Simulation summary

crystal & case & theory & remark & result \\
\hline
aqueous PAA + HF oxidation of the Si–Ge bond of SiH$_2$(OH)–GeH$_3$, a SiGe cluster model & 3 further explicit waters, etchant at 1 mol/L, its parts already together, multistep oxidation & ωB97M-V/SMD//B3LYP-D4 & this method missed its lab check & electronic energy of the reactant complex relative to the separated reactants -31.2 kJ/mol; electronic energy of the first transition state relative to the separated reactants (Si-F forms and 5 H transfers) 18.0 kJ/mol; electronic energy of the first intermediate relative to the separated reactants (adduct) -51.4 kJ/mol; electronic energy of the second transition state relative to the separated reactants (Si-O forms and H transfer) 9.6 kJ/mol; electronic energy of the second intermediate relative to the separated reactants (adduct) 2.6 kJ/mol; electronic energy of the third transition state relative to the separated reactants (Ge-O forms, Si-Ge breaks and O-O breaks) 20.5 kJ/mol \\
F⁻-induced Ge-Ge bond breaking in Ge(OH)$_2$F-GeH$_3$ (a germanium cluster model) in water & 3 further explicit waters, etchant at 1 mol/L, associative path & ωB97M-V/SMD//B3LYP-D4 & this method missed its lab check & electronic energy of the reactant complex relative to the separated reactants -52.3 kJ/mol; electronic energy of the first transition state relative to the separated reactants (Ge-O forms and H transfer) 54.0 kJ/mol; electronic energy of the first intermediate relative to the separated reactants (adduct) -42.6 kJ/mol; electronic energy of the second transition state relative to the separated reactants (Ge-F forms) 28.5 kJ/mol; electronic energy of the second intermediate relative to the separated reactants (adduct) -15.0 kJ/mol; electronic energy of the third transition state relative to the separated reactants (Ge-Ge breaks) 65.7 kJ/mol \\
cleavage of the Si–O bond by HF in water for the Si(OH)$_3$-OSi(OH)$_3$ cluster model of SiO$_2$ & 4 further explicit waters, etchant at 1 mol/L, associative path & ωB97M-V/SMD//B3LYP-D4 & this method missed its lab check & electronic energy of the reactant complex relative to the separated reactants -65.6 kJ/mol; electronic energy of the first transition state relative to the separated reactants (Si-F forms) -27.8 kJ/mol; electronic energy of the first intermediate relative to the separated reactants (adduct) -55.9 kJ/mol; electronic energy of the second transition state relative to the separated reactants (H transfer) -46.8 kJ/mol; electronic energy of the second intermediate relative to the separated reactants (adduct) -50.9 kJ/mol; electronic energy of the third transition state relative to the separated reactants (Si-O breaks) -43.9 kJ/mol \\
Cd–S bond oxidation in Cd(OH)(H$_2$O)$_2$-SH (CdS cluster model) by aqueous Br$_2$ & 3 further explicit waters, etchant at 1 mol/L, multistep oxidation & ωB97M-V/SMD//B3LYP-D4 & this method missed its lab check; includes the metal's uptake of water; the metal may hold too few waters & electronic energy of the reactant complex relative to the separated reactants -75.4 kJ/mol; electronic energy of the first intermediate relative to the separated reactants (with the bond whole and no new group other than water on the metal) -111.2 kJ/mol; electronic energy of the second transition state relative to the separated reactants (Br-Br breaks and 2 H transfers) -105.8 kJ/mol; electronic energy of the second intermediate relative to the separated reactants (with the bond whole and no new group other than water on the metal after the oxidant has split) -248.6 kJ/mol; electronic energy of the third transition state relative to the separated reactants (Cd-Br forms) -239.1 kJ/mol; electronic energy of the third intermediate relative to the separated reactants (with the bond whole and a new group other than water on the metal after the oxidant has split) -272.4 kJ/mol \\
the aqueous cleavage of the Si-O bond of Si(OSiH3)2(O⁻)-OSiH3 (a cluster model of SiO2 in an alkali) by F⁻ & 3 further explicit waters, etchant at 1 mol/L, associative path & ωB97M-V/SMD//B3LYP-D4 & this method missed its lab check; continuum solvation is poor at so high a charge & electronic energy of the reactant complex relative to the separated reactants -51.2 kJ/mol; electronic energy of the first transition state relative to the separated reactants (Si-F forms) -12.9 kJ/mol; electronic energy of the intermediate relative to the separated reactants (adduct) -25.1 kJ/mol; electronic energy of the product complex relative to the separated reactants -29.5 kJ/mol \\
Si–N bond scission by N(CH$_3$)$_4$⁺/OH⁻ in water for the Si(NH$_2$)(OH)$_2$-NH$_2$ cluster model of silicon nitride & 3 further explicit waters, etchant at 1 mol/L, its parts already together, associative path & ωB97M-V/SMD//B3LYP-D4 & this method missed its lab check & electronic energy of the reactant complex relative to the separated reactants -74.8 kJ/mol; electronic energy of the first transition state relative to the separated reactants (Si-O forms and H transfer) -13.9 kJ/mol; electronic energy of the first intermediate relative to the separated reactants (adduct) -63.7 kJ/mol; electronic energy of the second transition state relative to the separated reactants (H transfer) -36.5 kJ/mol; electronic energy of the second intermediate relative to the separated reactants (adduct) -76.5 kJ/mol; electronic energy of the third intermediate relative to the separated reactants (adduct) -76.1 kJ/mol \\
Al-O bond cleavage in Al(OH)$_2$(H$_2$O)-OAl(OH)$_2$(H$_2$O) by (COOH)2(aq), with Al(OH)$_2$(H$_2$O)-OAl(OH)$_2$(H$_2$O) as a model cluster for Al$_2$O$_3$ & 3 further explicit waters, etchant at 1 mol/L, a path on which the metal first binds the new group & ωB97M-V/SMD//B3LYP-D4 & this method missed its lab check; includes the metal's uptake of water; the metal may hold too few waters; forms with a further bridge, which can be much lower, were left out & electronic energy of the reactant complex relative to the separated reactants -137.6 kJ/mol; electronic energy of the first transition state relative to the separated reactants (Al-O forms) -101.4 kJ/mol; electronic energy of the first intermediate relative to the separated reactants (with the bond whole and a new group other than water on the metal) -150.7 kJ/mol; electronic energy of the second transition state relative to the separated reactants (Al-O forms) -132.4 kJ/mol \\
the aqueous cleavage of the Si-N bond of Si(NH2)(OH)2-NH2 (a cluster model of silicon nitride) by H3PO4 with H3O⁺ & 3 further explicit waters, etchant at 1 mol/L, its parts already together, associative path & ωB97M-V/SMD//B3LYP-D4 & this method missed its lab check & electronic energy of the reactant complex relative to the separated reactants -95.3 kJ/mol; electronic energy of the first transition state relative to the separated reactants (Si-O forms) -97.8 kJ/mol; electronic energy of the intermediate relative to the separated reactants (adduct) -180.3 kJ/mol; electronic energy of the second transition state relative to the separated reactants (Si-N breaks and H transfer) -122.2 kJ/mol; electronic energy of the product complex relative to the separated reactants -223.4 kJ/mol \\
Si–N bond cleavage in SiF$_3$-N(SiH$_3$)$_2$ (silicon nitride cluster model) via acid hydrolysis with aqueous H$_3$O⁺ & 2 further explicit waters, etchant at 1 mol/L, associative path & ωB97M-V/SMD//B3LYP-D4 & this method missed its lab check & electronic energy of the reactant complex relative to the separated reactants -20.8 kJ/mol; electronic energy of the first transition state relative to the separated reactants (Si-O forms) -0.6 kJ/mol; electronic energy of the first intermediate relative to the separated reactants (adduct) -10.1 kJ/mol; electronic energy of the second transition state relative to the separated reactants (H transfer) 9.1 kJ/mol; electronic energy of the second intermediate relative to the separated reactants (adduct) -16.5 kJ/mol; electronic energy of the third transition state relative to the separated reactants (H transfer) -20.7 kJ/mol \\
aqueous HF-assisted H$_2$O$_2$ oxidation of the Ge-H bond of GeH(SiH$_3$)$_2$-H, a cluster model for SiGe & 3 further explicit waters, etchant at 1 mol/L, its parts already together, one-step oxidation & ωB97M-V/SMD//B3LYP-D4 & this method missed its lab check & electronic energy of the reactant complex relative to the separated reactants -22.6 kJ/mol; electronic energy of the product complex relative to the separated reactants -386.7 kJ/mol \\
the aqueous cleavage of the Ga-N bond of Ga(OH)2(H2O)-NHGa(OH)2(H2O) (a cluster model of GaN) by HBr & 3 further explicit waters, etchant at 1 mol/L, its parts already together, a path on which the metal first binds the new group & ωB97M-V/SMD//B3LYP-D4 & this method missed its lab check; includes the metal's uptake of water; the metal may hold too few waters; forms with a further bridge, which can be much lower, were left out & electronic energy of the reactant complex relative to the separated reactants -107.4 kJ/mol \\
acidic Al–O hydrolysis (cluster: AlF$_2$(H$_2$O)-OAl(OH)$_2$(H$_2$O), model for: Al$_2$O$_3$, etchant: aq. H$_3$O⁺) & 3 further explicit waters, etchant at 1 mol/L, hydrolysis & ωB97M-V/SMD//B3LYP-D4 & this method missed its lab check; includes the metal's uptake of water; the metal may hold too few waters; forms with a further bridge, which can be much lower, were left out & electronic energy of the reactant complex relative to the separated reactants -141.5 kJ/mol; electronic energy of the transition state relative to the separated reactants (Al-O breaks) -93.3 kJ/mol; electronic energy of the product complex relative to the separated reactants -118.4 kJ/mol \\
oxidation of the Si-C bond in Si(OSiH$_3$)(OH)$_2$-CH$_3$ (a low-k organosilicate cluster model) by HO$_2$⁻ in aqueous solution & 3 further explicit waters, etchant at 1 mol/L, multistep oxidation & ωB97M-V/SMD//B3LYP-D4 & this method missed its lab check & electronic energy of the reactant complex relative to the separated reactants -74.0 kJ/mol; electronic energy of the first transition state relative to the separated reactants (Si-O forms) -31.8 kJ/mol; electronic energy of the intermediate relative to the separated reactants (adduct) -52.9 kJ/mol; electronic energy of the product complex relative to the separated reactants -410.8 kJ/mol \\
the aqueous cleavage of the Ga-O bond of GaF2(H2O)-OGa(OH)2(H2O) (a cluster model of Ga2O3) by HCl & 3 further explicit waters, etchant at 1 mol/L, its parts already together, a path on which the metal first binds the new group & ωB97M-V/SMD//B3LYP-D4 & this method missed its lab check; includes the metal's uptake of water; the metal may hold too few waters; forms with a further bridge, which can be much lower, were left out & electronic energy of the reactant complex relative to the separated reactants -140.5 kJ/mol; electronic energy of the first transition state relative to the separated reactants (Ga-Cl forms) -102.5 kJ/mol; electronic energy of the intermediate relative to the separated reactants (with the bond whole and a new group other than water on the metal) -142.7 kJ/mol; electronic energy of the second transition state relative to the separated reactants (Ga-O breaks) -112.7 kJ/mol \\
Si-P bond breaking in the cluster SiF$_3$-PH$_2$, modelling phosphorus-doped silicon, by OH⁻ in aqueous solution & 3 further explicit waters, etchant at 1 mol/L, associative path & ωB97M-V/SMD//B3LYP-D4 & this method missed its lab check & electronic energy of the reactant complex relative to the separated reactants -20.2 kJ/mol; electronic energy of the first intermediate relative to the separated reactants (adduct) -146.0 kJ/mol; electronic energy of the second transition state relative to the separated reactants (Si-P breaks) -78.6 kJ/mol; electronic energy of the second intermediate relative to the separated reactants (with the bond broken and a new group on the center) -83.7 kJ/mol; electronic energy of the third transition state relative to the separated reactants (H transfer) -82.2 kJ/mol; electronic energy of the product complex relative to the separated reactants -225.1 kJ/mol \\
solution-phase (water) oxidation of the Si-C bond of Si(OH)F$_2$-CH$_3$, a low-k organosilicate cluster model, by ethaneperoxoic acid & 3 further explicit waters, etchant at 1 mol/L, multistep oxidation & ωB97M-V/SMD//B3LYP-D4 & this method missed its lab check & electronic energy of the reactant complex relative to the separated reactants -32.9 kJ/mol; electronic energy of the first transition state relative to the separated reactants (2 Si-O bonds form and 3 H transfers) 41.5 kJ/mol; electronic energy of the intermediate relative to the separated reactants (adduct) -13.6 kJ/mol; electronic energy of the product complex relative to the separated reactants -374.1 kJ/mol \\